Computed values

r2SCAN+D4 run on BaSrAl₄O₈ [P-31m] finished: static ε_r = 10.3
GGA-PBEsol run on IrSbP [P21/c], +1.5% biaxial strain in the (001) plane (remark: doubtful) finished: static ε_r = 28.4
GGA-PBEsol run on Sr4BaS5 [I4/mmm] finished: static ε_r = 12.6
GGA-PBEsol run on chalcopyrite ZGP [I-42d], +0.5% (110) biaxial strain (remark: doubtful) finished: static ε_r = 14.0; vs experiment: unstrained ZnGeP2 (chalcopyrite, I-42d): static permittivity 11.48